According to GGA-PBEsol, SrZn₂As₂ (I4/mmm, No. 139) has a density of states within about 0.2 eV of the Fermi energy of 0.031 states/eV per atom.
According to GGA-PBEsol, BaMoRuAs₂ (I4̄m2, No. 119) has a density of states within about 0.2 eV of the Fermi energy of 0.932 states/eV per atom, a G_VRH of 22.89 GPa, a polycrystalline Young's modulus (Hill) of 62.97 GPa, an elastic modulus C11 of 123.4 GPa, an elastic modulus C12 of 77.74 GPa and an elastic modulus C13 of 69.07 GPa.
At the GGA-PBEsol level, Mn₂Co₃Ga (Cmmm, No. 65) shows a density of states within about 0.2 eV of the Fermi energy of 0.494 states/eV per atom, a near-EF spin polarization of 76.94 %, a G_VRH of 106.8 GPa, a polycrystalline Young's modulus (Hill) of 276.1 GPa, a max. atomic spin moment ms of 2.654 μB and a polycrystalline Poisson's ratio ν (Hill average) of 0.293.
According to GGA-PBEsol, Ag₂CuAl₆ (P3̄m1, No. 164) has a density of states within about 0.2 eV of the Fermi energy of 0.275 states/eV per atom, a G_VRH of 42.87 GPa, a polycrystalline Young's modulus (Hill) of 112.1 GPa, an elastic modulus C11 of 153.3 GPa, an elastic modulus C12 of 69.99 GPa and an elastic modulus C13 of 64.27 GPa.
According to DFT-LDA, VPtAl₂ (P4/mmm, No. 123) has a density of states within about 0.2 eV of the Fermi energy of 0.677 states/eV per atom and an avg. Fermi velocity vF of 3.295 10⁵ m/s.
According to r²SCAN+SOC, Mg₂PbSiBi₄ (I4̄, No. 82) has a density of states within about 0.2 eV of the Fermi energy of 0.135 states/eV per atom.
According to HSE, Ca₂Pd₃Ga (R3̄m, No. 166) has a density of states within about 0.2 eV of the Fermi energy of 0.348 states/eV per atom, a G_VRH of 35.34 GPa, a polycrystalline Young's modulus (Hill) of 93.39 GPa, an elastic modulus C11 of 145.8 GPa, an elastic modulus C12 of 49.95 GPa and an elastic modulus C13 of 56.57 GPa.
At the GGA-PBEsol level, MgPdNiIn (F4̄3m, No. 216) shows a density of states within about 0.2 eV of the Fermi energy of 0.492 states/eV per atom, an avg. Fermi velocity vF of 7.138 10⁵ m/s, a G_VRH of 33.15 GPa, a polycrystalline Young's modulus (Hill) of 91.25 GPa, an elastic modulus C11 of 134.4 GPa and an elastic modulus C12 of 117.4 GPa.